ZrCs4Te4 [C2/c, #15] | r2SCAN+rVV10 | shear modulus 4 GPa | Young's modulus 10 GPa
Sn2BaP2 [R-3m, #166] | r2SCAN+rVV10 | shear modulus 35 GPa | Young's modulus 84 GPa
Al3Cu2 [P-3m1, #164] | DFT (r2SCAN) | shear modulus 65 GPa | Young's modulus 165 GPa
Nb2TiZnO8 [Cm, #8] | DFT (r2SCAN) | shear modulus 85 GPa | Young's modulus 220 GPa
ordered Ge0.125Si0.875O2 [P3_121, #152] | DFT (r2SCAN) | shear modulus 41 GPa | Young's modulus 92 GPa
AlTm2Te [Cmcm, #63] | DFT (r2SCAN) | shear modulus 42 GPa | Young's modulus 104 GPa
antifluorite Rh2As | DFT (r2SCAN) | shear modulus 80 GPa | Young's modulus 213 GPa
Bi4Sb3Te [P-3m1, #164] | r2SCAN+rVV10 | shear modulus 19 GPa | Young's modulus 48 GPa
InZnTi2 [P4/mmm, #123] | DFT (PBEsol) | shear modulus 54 GPa | Young's modulus 141 GPa
ordered In0.25Al0.75Te [P6_3mc, #186] | DFT (r2SCAN) | shear modulus 11 GPa | Young's modulus 28 GPa
GdSbO4 [C2/c] | DFT (r2SCAN) | shear modulus 78 GPa | Young's modulus 201 GPa
La8Bi3Sb3 [C2] | DFT (r2SCAN) | shear modulus 27 GPa | Young's modulus 68 GPa
TiGeSi [Cmcm, #63] | DFT (r2SCAN) | shear modulus 95 GPa | Young's modulus 227 GPa
Sb8S3 [R-3m] | r2SCAN+rVV10 | shear modulus 23 GPa | Young's modulus 57 GPa
RhNi15Sr16O48 [Cm, #8] | r2SCAN+U | shear modulus 48 GPa | Young's modulus 124 GPa
Ti8C2N [C2/m, #12] | DFT (r2SCAN) | shear modulus 90 GPa | Young's modulus 228 GPa
MgTl2SiSe4 [I-42m, #121] | r2SCAN+rVV10 | shear modulus 15 GPa | Young's modulus 39 GPa
SiSe2 [P21/c] | r2SCAN+D4 | shear modulus 9 GPa | Young's modulus 22 GPa
rhombohedral B4C [R-3m] | DFT (r2SCAN) | shear modulus 189 GPa | Young's modulus 446 GPa [experiment: shear modulus 197.2 GPa (ceramic, ultrasonic velocities), Young's modulus 450 GPa (technical ceramic)]
Ga4CdCu15 [P4/mmm, #123] | DFT (PBEsol) | shear modulus 44 GPa | Young's modulus 121 GPa
BiGe3Te6 [P-1, #2] | r2SCAN+rVV10 | shear modulus 14 GPa | Young's modulus 34 GPa
Y5BSe4 [I4/m, #87] | r2SCAN+rVV10 | shear modulus 54 GPa | Young's modulus 133 GPa
Sc3O [P6_322, #182] | DFT (r2SCAN) | shear modulus 53 GPa | Young's modulus 133 GPa
Hf6NiSb2 [P-62m] | DFT (PBEsol) | shear modulus 77 GPa | Young's modulus 194 GPa